compound  symmetry  system  method  remark  threshold energy hν for an absorption coefficient of 1 per micron [eV]
CaCu2SiTe3S  Cm  -  r2SCAN with independent particles and HSE06's gap, where absorption reaches 1 per μm  by direct transitions alone, 0.71 eV above the indirect gap  2.47
protactinium tantalum oxide PaTaO5  Pbcm  -  r2SCAN with independent particles and HSE06's gap, where absorption reaches 1 per μm  0.45 eV above the gap  4.61
chalcopyrite lithium aluminum telluride  -  -  r2SCAN with independent particles and HSE06's gap, where absorption reaches 1 per μm  0.56 eV above the gap  3.64
spinel zinc indate  Fd-3m  gap: own, wavelength: 589, thickness: 500  r2SCAN+rVV10 with independent particles and r2SCAN+rVV10's gap, where absorption reaches 1 per μm  0.48 eV above the gap  2.40
rock-salt nickel monoxide  -  -  r2SCAN+U with independent particles and r2SCAN+U's gap, where absorption reaches 1 per μm  by direct transitions alone, 0.42 eV above the indirect gap  3.86
yttrium gallium nitride YGaN2  Pna21  -  r2SCAN with independent particles and HSE06's gap, where absorption reaches 1 per μm  -  3.69
AuPS4  P-1  -  r2SCAN with independent particles and HSE06's gap, where absorption reaches 1 per μm  by direct transitions alone, 0.50 eV above the indirect gap  2.29
Cd2Sn2AsP3  C2  -  r2SCAN with independent particles and HSE06's gap, where absorption reaches 1 per μm  -  1.10